compound	space group	theory	density ρ [g/cc]	energy above the convex hull of competing phases [meV per atom]	atomisation energy per atom [eV per atom]	DOS at EF [per eV per atom]
Y2NiZn	Fm-3m, No. 225	r2SCAN	6.02	50	3.92	0.55